Calculated properties

With DFT-HSE06, we obtain for PdPt₂Se₃ in P4₂/mbc a magnetization M of 0.00 μ_B/atom.
Calculations on Ag6Mg3Ge4O12 in C2/m with DFT-r2SCAN yield a magnetization M of 0.00 μ_B/atom.